PBEsol run on Os2LuSi2 [I4/mmm], under biaxial strain of +3% in the (100) plane, other dimensions fixed finished: DOS within ~0.2 eV of E_F = 0.622 states/eV per atom, strain energy E_s = 36.44 meV/atom, avg. in-plane stress (+ = tension) = 11.25 GPa